When ordered NaBr₀.₇₅Cl₀.₂₅ in #221 is calculated with DFT (r2SCAN), the density ρ is 3.044 g/cm3, the average nearest-neighbor distance is 2.925 Å, the lattice parameter a is 5.851 Å, the mean bond length at the Br site for 6-fold coordination is 2.925 Å and the mean bond length at the Cl site for 6-fold coordination is 2.925 Å.